Q: What does HSE06-D3(BJ)//r2SCAN+rVV10 give for the reaction Ga* + 3 F* + 3 CH3OH(g) → Ga vacancy + Ga(OCH3)3(g) + 3 HF(g) at a top Ga atom (originally bonded to 6 F) on GaF$_3$(01$\bar{1}$2) (6-fold coordinated site) (2.01 nm² slab cell) (remark: r2SCAN+rVV10 missed its lab check on which materials etch)?
A: The overall reaction energy per atom removed is 4.88 eV.

Task: estimate the ωB97M-V//r2SCAN+rVV10 result for the reaction Al* + 3 F* + 3 iPrOH(g) → Al(OiPr)3(g) + 3 HF(g) at the added Al atom (originally bonded to 5 F) on α-AlF$_3$(01$\bar{1}$2) with a single AlF$_3$ ad-unit (1.92 nm² slab cell) (remark: r2SCAN+rVV10 missed its lab check on which materials etch).
Answer: overall reaction energy per atom removed 4.73 eV

Q: What does rev-vdW-DF2//r2SCAN+rVV10 give for the reaction Ca* + 2 F* + SiH4(g) → Ca vacancy + CaHF(g) + SiH3F(g) at a top Ca atom (originally bonded to 7 F) on CaF2(111) (1.52 nm² cell) (remark: r2SCAN+rVV10 missed its lab check on which materials etch)?
A: The overall reaction energy per atom removed is 7.05 eV.

Task: estimate the HSE06-D3(BJ)//r2SCAN+rVV10 result for the reaction Zr* + 4 F* + 4 Zn(C2H5)2(g) → Zr vacancy + Zr(C2H5)4(g) + 4 ZnF(C2H5)(g) at a top Zr atom (originally bonded to 6 F) on β-ZrF$_4$($\bar{1}$11) slab (1.80 nm² slab cell) (remark: r2SCAN+rVV10 missed its lab check on which materials etch).
Answer: overall reaction energy per atom removed 7.39 eV

Q: What does ωB97M-V//r2SCAN+rVV10 give for the reaction Y* + 3 F* + 3 SiI4(g) → Y vacancy + YI3(g) + 3 SiFI3(g) at a top Y atom (originally bonded to 8 F) on (010) YF$_3$ surface (1.66 nm² slab cell) (remark: r2SCAN+rVV10 missed its lab check on which materials etch)?
A: The overall reaction energy per atom removed is 5.23 eV.

Q: What does RPBE//r2SCAN+rVV10 give for the etch reaction ZrF4(s) + 4 H2O(g) → Zr(OH)4(g) + 4 HF(g) of ZrF$_4$ in its bulk form [C2/c] (remark: only r2SCAN+rVV10 has a lab check's verdict)?
A: The overall reaction energy per atom removed is 2.87 eV.

Task: estimate the r2SCAN+rVV10 result for the etch reaction GeO2(s) + 4 Hacac(g) → Ge(acac)4(g) + 2 H2O(g) of GeO$_2$ in its bulk form [P42/mnm].
Answer: overall reaction energy per atom removed 1.31 eV

Task: estimate the ωB97M-V//r2SCAN+rVV10 result for the reaction Pb* + 2 F* + NH3(g) → Pb vacancy + PbF2(NH3)(g) at a top Pb atom (originally bonded to 7 F) on β-PbF$_2$(111) slab (1.35 nm² slab cell) (remark: not checked against measurements; the vacancy's form may be peculiar to r2SCAN+rVV10).
Answer: overall reaction energy per atom removed 1.97 eV

Task: estimate the rev-vdW-DF2//r2SCAN+rVV10 result for the reaction Ni* + 2 Cl* + H(Me2amd)(g) → NiCl(Me2amd)(g) + HCl(g) (Me2amd = N,N'-dimethylacetamidinate) at the added Ni atom (originally bonded to 4 Cl) on NiCl$_2$(10$\bar{1}$4) with a single extra NiCl$_2$ formula unit (1.44 nm² slab cell) (remark: r2SCAN+rVV10 missed its lab check on which materials etch).
Answer: overall reaction energy per atom removed 1.14 eV

Q: What does RPBE//r2SCAN+rVV10 give for the reaction La* + 3 Cl* + 2 NH3(g) → La vacancy + LaCl(NH2)2(g) + 2 HCl(g) at a top La atom (originally bonded to 8 Cl) on (10$\bar{1}$0) LaCl$_3$ surface (1.96 nm² slab cell) (remark: r2SCAN+rVV10 missed its lab check on which materials etch)?
A: The overall reaction energy per atom removed is 4.98 eV.

Q: What does r2SCAN+rVV10 give for the etch reaction MnCl2(s) + 2 NH3(g) → Mn(NH2)2(g) + 2 HCl(g) of MnCl$_2$ in its bulk form [R-3m]?
A: The overall reaction energy per atom removed is 5.03 eV.

Q: What does r2SCAN+rVV10 give for the etch reaction InF3(s) + Htfac(g) → InF2(tfac)(g) + HF(g) (tfac = trifluoroacetylacetonate) of InF$_3$ in its bulk form [R-3c]?
A: The overall reaction energy per atom removed is 2.83 eV.

Task: estimate the ωB97M-V//r2SCAN+rVV10 result for the reaction Zn* + 2 F* + DME(g) → Zn vacancy + ZnF2(DME)(g) (DME = 1,2-dimethoxyethane) at a top Zn atom (originally bonded to 5 F) on (110) ZnF$_2$ surface (1.65 nm² slab cell) (remark: not checked against measurements).
Answer: overall reaction energy per atom removed 2.70 eV

Task: estimate the RPBE//r2SCAN+rVV10 result for the reaction Sr* + 2 F* + NH3(g) → Sr vacancy + SrF2(NH3)(g) at a top Sr atom (originally bonded to 7 F) on (111) SrF$_2$ surface (1.29 nm² slab cell) (remark: not checked against measurements).
Answer: overall reaction energy per atom removed 4.39 eV

Q: What does RPBE//r2SCAN+rVV10 give for the reaction Al* + 3 HCl(g) + 2 CH3CN(g) → Al vacancy holding 3 H + AlCl3(CH3CN)2(g) at a top Al atom (originally bonded to 3 O) on clean α-Al$_2$O$_3$(0001) surface (1.37 nm² slab cell) (remark: not checked against measurements)?
A: The overall reaction energy per atom removed is -2.31 eV.

Task: estimate the ωB97M-V//r2SCAN+rVV10 result for the etch reaction SnF4(s) + 4 HI(g) → SnI4(g) + 4 HF(g) of SnF$_4$ in its bulk form [I4/mmm] (remark: only r2SCAN+rVV10 has a lab check's verdict).
Answer: overall reaction energy per atom removed -0.63 eV